DFT-r2SCAN predicts that the (110) surface of Rb2RhCo2S4 (space group Fmmm) (4.9 Å film) has a largest local magnetic moment (spin contribution) of 1.923 Bohr magnetons. PBEsol+SOC predicts that Na₁₂Np₄O₁₅N (space group Cmm2) (remark: doubtful: the moment doesn't fit the electron count, so bands are partly filled on this k-mesh) has a largest local magnetic moment (spin contribution) of 1.727 Bohr magnetons and a largest orbital moment magnitude on any atom of 1.297 Bohr magnetons.